Simulation summary

RPBE on r²SCAN+rVV10 geometries predicts that a parallel-plate capacitor of wurtzite-type AlN(0001) with both Pt(111) plates grounded (8 cation planes thick, fcc Pt strained to fit the film, abrupt single-domain model, with 1/3 N removed for each outermost cation at its top interface, at the top electrode) (remark: the same calculation in r2SCAN+rVV10 missed its lab check; an electrode reconstructed; includes any change in the interface's bonding) has a ΔΦ$_B$ for electrons (P away from electrode − P toward electrode) of 1.35 eV. TASK on r²SCAN+rVV10 geometries predicts that a parallel-plate capacitor of wurtzite-type Al$_{0.67}$Sc$_{0.33}$N(0001) with both W(110) plates grounded (8 cation planes thick, ordered alloy with zigzag chains of the rarer cation, bcc W strained to fit the film, abrupt single-domain model, with 1/3 N added for each outermost cation at its top interface, at the top electrode) (remark: the same calculation in r2SCAN+rVV10 missed its lab check; includes any change in the interface's bonding) has a ΔΦ$_B$ for electrons (P away from electrode − P toward electrode) of -0.34 eV.